First-principles data

Crystal; Case; Method; Remark; Result
amorphous In-Ga-Zn oxide (In:Ga:Zn = 2:1:3); "Ga atom (with a share of the trapped electrons; neighbours O at 1.88, 2.00, 2.08 and 2.13 Å; nearest metal In at 2.86 Å; 1.88 Å from the defect) at an O vacancy holding one H (charge -1; as H on metal; the missing O was bonded to 2 In and 1 Ga; nearest metals In at 1.9 Å, Ga at 1.9 Å, In at 2.4 Å, Zn at 2.6 Å and Zn at 3.3 Å)"; r2SCAN; "such values missed their lab check; a learned potential made the glass; it may ionize in a larger cell; metals trap two of the electrons, and in HSE06 such forms are almost never as stable as charge +1; the sign means little, as η is near 1"; "⁷¹Ga QCC (C_Q) -14.9 MHz; quadrupole asymmetry parameter η 0.76"
aqueous conversion of [Ce(C2O4)(OH)(H2O)5]⁺ (square antiprismatic, singlet, ligand bound by 2 carboxyl O) to [Ce(C2O4)(OH)(H2O)4]⁺ (pentagonal bipyramidal, singlet, ligand bound by 2 carboxyl O); "balanced by liquid water; ligand, in any protonation state: oxalate"; LC-ωPBE-D3(BJ)/SMD//B3LYP-D4 with no outer waters; not checked against measurements; standard Gibbs energy change (ΔG°, 25 °C) -11.7 kJ/mol